* LaMgGa<sub>2</sub>Al (#119): HSE06 lowest optical phonon at the zone centre (negative if imaginary) 78.77 cm⁻¹